Computed values

Calculations on intermetallic Sr2MgPt4In3 [#115] with r2SCAN yield a L* (CIELAB colour) of 83, an a* coordinate in CIELAB color space of -2, a yellowness (b*) of 15 and a C* value in CIELAB color space of 15.
Calculations on Ag2SbCl8 [#12] with r2SCAN+rVV10 yield a L* (CIELAB colour) of 53, an a* coordinate in CIELAB color space of 4, a yellowness (b*) of 19 and a C* value in CIELAB color space of 19.